{"formula": "GaIn₃Ba", "sg": "Cmcm", "xc": "r2SCAN", "single-crystal elastic constant C11 [GPa]": 76.0, "single-crystal elastic constant C12 [GPa]": 28.0, "single-crystal elastic constant C13 [GPa]": 22.4, "single-crystal elastic constant C22 [GPa]": 81.5, "single-crystal elastic constant C23 [GPa]": 28.0, "single-crystal elastic constant C33 [GPa]": 75.3}
{"formula": "ilmenite-type KSbO₃", "xc": "GW (G0W0@r²SCAN)", "calculated energy band gap [eV]": 5.6}
{"formula": "GaAuPd₄", "sg": "Cmmm", "xc": "r2SCAN", "absorptive part of the interband relative permittivity at 0.5 eV": 76, "absorptive part of the interband relative permittivity at 0.75 eV": 64, "absorptive part of the interband relative permittivity at 1 eV": 39, "absorptive part of the interband relative permittivity at 1.25 eV": 30, "absorptive part of the interband relative permittivity at 1.5 eV": 25, "absorptive part of the interband relative permittivity at 2 eV": 14}
{"formula": "In₂MgAgTe₄", "sg": "Fmm2", "xc": "r²SCAN+rVV10", "ΔEf [eV per atom]": -0.4}